Calculated properties

SrCa2YPt in P4/mmm was studied in r²SCAN, where its electronic DOS in a window of about ±0.4 eV centered on the Fermi energy equals 0.762 states/eV per atom.